Computed values

cubic intermetallic ZrPtNi₄ in F4̄3m, no. 216, at 2.5 GPa / HSE12s (remark: without LO-TO splitting) / highest Γ-point phonon frequency: 378 1/cm
LiAlI4 in I-4 / HSE (remark: without LO-TO splitting) / highest Γ-point phonon frequency: 340 1/cm
hexagonal intermetallic RhCu₃ in P6̄m2, no. 187 / MACE-MPA-0 (machine-learned potential) (remark: without LO-TO splitting) / highest Γ-point phonon frequency: 233 1/cm
trigonal HgBe₃S₃Se in P3m1, no. 156 / BLYP+U (remark: without LO-TO splitting) / highest Γ-point phonon frequency: 597 1/cm